First-principles data

PBEsol gives MoRu2Co (space group Pmm2) a mean atomic volume of 13.0 Å³ per atom.